First-principles data

O/Pt(111) (ε = +7%) was studied in the mean of r²SCAN and BEEF-vdW, where its O adsorption energy at 1/4 ML coverage equals -1.58 eV, its E$_{ads}$(O) from 1/4 to 1/2 ML equals -1.23 eV, its adsorption energy of oxygen on increasing the coverage from 1/2 to 1 ML equals -0.3 eV, its work function shift at 1/4 ML coverage equals 0.17 eV and its energy change ΔE for reversing the order of the top two layers beneath an oxygen adlayer equals 0.00 eV per atom.

oxygen on two atomic layers of rhodium supported on the (0001) face of osmium was studied in r²SCAN (our DFT code, free layers: 2, k points: 12, layers: 6), where its O adsorption energy at 1/4 ML coverage equals -2.46 eV and its E$_{ads}$(O) from 1/4 to 1/2 ML equals -1.76 eV.

Within the mean of r²SCAN and BEEF-vdW, oxygen on Tc(0001) at -3% strain is found to have an O adsorption energy at 1/4 ML coverage of -3.42 eV, an E$_{ads}$(O) from 1/4 to 1/2 ML of -3.14 eV, an adsorption energy of oxygen on increasing the coverage from 1/2 to 1 ML of -2.61 eV, a work function shift at 1/4 ML coverage of 0.41 eV, a perpendicular O–substrate stretch at θ = 1/4 ML of 535 cm⁻¹ and an energy change ΔE for reversing the order of the top two layers beneath an oxygen adlayer of 0.00 eV per atom.

O/Cu(111) (ε = +6.5%) was studied in the mean of r²SCAN and BEEF-vdW, where its O adsorption energy at 1/4 ML coverage equals -1.87 eV, its work function shift at 1/4 ML coverage equals 0.96 eV and its energy change ΔE for reversing the order of the top two layers beneath an oxygen adlayer equals 0.00 eV per atom.

O on Fe–Co–Fe(110) under +3% strain was studied in RPA (GPAW), where its O adsorption energy at 1/4 ML coverage equals -2.81 eV.

the -3%-strained Os(1 ML)/Au(111) surface with adsorbed oxygen was studied in r²SCAN (VASP, free layers: 3, k points: 16, layers: 6), where its O adsorption energy at 1/4 ML coverage equals -3.60 eV.

oxygen on a monolayer of Tc on Au(111) at -0.5% strain was studied in RPA (VASP), where its O adsorption energy at 1/4 ML coverage equals -3.92 eV and its E$_{ads}$(O) from 1/4 to 1/2 ML equals -3.97 eV.

O on Co–Ni–Co(0001) under -2% strain was studied in the mean of r²SCAN and BEEF-vdW, where its O adsorption energy at 1/4 ML coverage equals -2.58 eV, its E$_{ads}$(O) from 1/4 to 1/2 ML equals -1.50 eV and its energy change ΔE for reversing the order of the top two layers beneath an oxygen adlayer equals 0.13 eV per atom.

Within the mean of r²SCAN and BEEF-vdW, O on Cu–Ag–Cu(111) under +9% strain is found to have an O adsorption energy at 1/4 ML coverage of -2.12 eV, an E$_{ads}$(O) from 1/4 to 1/2 ML of -1.13 eV and an energy change ΔE for reversing the order of the top two layers beneath an oxygen adlayer of 0.65 eV per atom.

Within RPA (VASP), O on Rh–Ir–Rh(111) under +1% strain is found to have an O adsorption energy at 1/4 ML coverage of -1.78 eV and an E$_{ads}$(O) from 1/4 to 1/2 ML of -1.35 eV.

O/Re(0001) (ε = +3%) was studied in RPA (VASP, free layers: 2, k points: 12, layers: 4), where its O adsorption energy at 1/4 ML coverage equals -3.81 eV.

oxygen on a monolayer of Ru on Pt(111) was studied in r²SCAN (VASP, four layers), where its O adsorption energy at 1/4 ML coverage equals -3.30 eV, its E$_{ads}$(O) from 1/4 to 1/2 ML equals -2.78 eV and its adsorption energy of oxygen on increasing the coverage from 1/2 to 1 ML equals -2.48 eV.

O on Al–Mg–Al(111) under +2% strain was studied in the mean of r²SCAN and BEEF-vdW (remark: a layer is far from its own lattice), where its O adsorption energy at 1/4 ML coverage equals -4.45 eV, its work function shift at 1/4 ML coverage equals -0.04 eV and its energy change ΔE for reversing the order of the top two layers beneath an oxygen adlayer equals 0.024 eV per atom.

oxygen on a monolayer of Pt on Ir(111) at +4.9% strain was studied in the mean of r²SCAN and BEEF-vdW, where its O adsorption energy at 1/4 ML coverage equals -1.02 eV, its E$_{ads}$(O) from 1/4 to 1/2 ML equals -0.67 eV and its energy change ΔE for reversing the order of the top two layers beneath an oxygen adlayer equals -0.007 eV per atom.

Within the mean of r²SCAN and BEEF-vdW, O/Pd(1 ML)/Rh/Ru(0001) is found to have an O adsorption energy at 1/4 ML coverage of -0.81 eV, a work function shift at 1/4 ML coverage of 0.79 eV and an energy change ΔE for reversing the order of the top two layers beneath an oxygen adlayer of -0.087 eV per atom.

O/Ir(111) (ε = -1.4%) was studied in r²SCAN (our DFT code, four layers), where its O adsorption energy at 1/4 ML coverage equals -1.67 eV.

Within RPA (VASP, k points: 12), O on the Ru(0001)-supported Pt monolayer with an interlayer of Ir (slab strained by +3.5%) is found to have an O adsorption energy at 1/4 ML coverage of -0.86 eV and an E$_{ads}$(O) from 1/4 to 1/2 ML of -0.41 eV.

O/Rh(111) was studied in r²SCAN (VASP, four layers), where its O adsorption energy at 1/4 ML coverage equals -2.08 eV and its E$_{ads}$(O) from 1/4 to 1/2 ML equals -1.71 eV.

O on the Mo(110)-supported Tc monolayer with an interlayer of Ir (slab strained by -3%) was studied in r²SCAN (our DFT code), where its O adsorption energy at 1/4 ML coverage equals -5.36 eV.

Within the mean of r²SCAN and BEEF-vdW, O/Al(111) (ε = -3%) is found to have an O adsorption energy at 1/4 ML coverage of -4.37 eV, an E$_{ads}$(O) from 1/4 to 1/2 ML of -4.50 eV, an adsorption energy of oxygen on increasing the coverage from 1/2 to 1 ML of -4.85 eV, a work function shift at 1/4 ML coverage of 0.06 eV, a perpendicular O–substrate stretch at θ = 1/4 ML of 404 cm⁻¹ and an energy change ΔE for reversing the order of the top two layers beneath an oxygen adlayer of 0.00 eV per atom.

Within the mean of r²SCAN and BEEF-vdW, O on Cu–Pd–Cu(111) under +7.5% strain is found to have an O adsorption energy at 1/4 ML coverage of -2.14 eV, an E$_{ads}$(O) from 1/4 to 1/2 ML of -0.97 eV and an energy change ΔE for reversing the order of the top two layers beneath an oxygen adlayer of 0.44 eV per atom.

Within r²SCAN (VASP, free layers: 2, k points: 12, layers: 4), O/Pd(111) (ε = +5%) is found to have an O adsorption energy at 1/4 ML coverage of -1.72 eV.

Within r²SCAN (our DFT code, four layers), O/Co(0001) (ε = +2%) is found to have an O adsorption energy at 1/4 ML coverage of -2.84 eV and an E$_{ads}$(O) from 1/4 to 1/2 ML of -2.08 eV.

O on Re–Rh–Re(0001) under -1% strain was studied in r²SCAN (our DFT code, free layers: 2, k points: 12, layers: 4), where its O adsorption energy at 1/4 ML coverage equals -3.74 eV and its perpendicular O–substrate stretch at θ = 1/4 ML equals 532 cm⁻¹.

Within the mean of r²SCAN and BEEF-vdW, the +4%-strained Re(1 ML)/Ru(0001) surface with adsorbed oxygen is found to have an O adsorption energy at 1/4 ML coverage of -3.68 eV, a work function shift at 1/4 ML coverage of 0.02 eV and an energy change ΔE for reversing the order of the top two layers beneath an oxygen adlayer of 0.020 eV per atom.

Within RPA (VASP, free layers: 2, layers: 4), oxygen on a monolayer of Re on Re on Al(111) is found to have an O adsorption energy at 1/4 ML coverage of -3.70 eV.

Within the mean of r²SCAN and BEEF-vdW, the +6.5%-strained Re(1 ML)/Tc(0001) surface with adsorbed oxygen is found to have an O adsorption energy at 1/4 ML coverage of -3.93 eV and an energy change ΔE for reversing the order of the top two layers beneath an oxygen adlayer of -0.22 eV per atom.

O* on Rh_ML/Ru/Rh(111) was studied in the mean of r²SCAN and BEEF-vdW, where its O adsorption energy at 1/4 ML coverage equals -1.82 eV, its E$_{ads}$(O) from 1/4 to 1/2 ML equals -1.15 eV, its adsorption energy of oxygen on increasing the coverage from 1/2 to 1 ML equals -0.31 eV and its energy change ΔE for reversing the order of the top two layers beneath an oxygen adlayer equals -0.11 eV per atom.

the +4%-strained Al(1 ML)/Ir(111) surface with adsorbed oxygen was studied in PET-MAD (a learned potential), where its O adsorption energy at 1/4 ML coverage equals -5.19 eV, its E$_{ads}$(O) from 1/4 to 1/2 ML equals -5.81 eV, its adsorption energy of oxygen on increasing the coverage from 1/2 to 1 ML equals -6.62 eV and its perpendicular O–substrate stretch at θ = 1/4 ML equals 464 cm⁻¹.

oxygen on a monolayer of Mo on Os(0001) at +0.8% strain was studied in the mean of r²SCAN and BEEF-vdW, where its O adsorption energy at 1/4 ML coverage equals -4.41 eV and its energy change ΔE for reversing the order of the top two layers beneath an oxygen adlayer equals 0.68 eV per atom.

Within the mean of r²SCAN and BEEF-vdW, the +6%-strained Rh(1 ML)/Cu(111) surface with adsorbed oxygen is found to have an O adsorption energy at 1/4 ML coverage of -2.29 eV, a perpendicular O–substrate stretch at θ = 1/4 ML of 503 cm⁻¹ and an energy change ΔE for reversing the order of the top two layers beneath an oxygen adlayer of 0.086 eV per atom.

O on Ir–Os–Ir(111) under +4% strain was studied in RPA (VASP), where its O adsorption energy at 1/4 ML coverage equals -1.54 eV and its E$_{ads}$(O) from 1/4 to 1/2 ML equals -1.19 eV.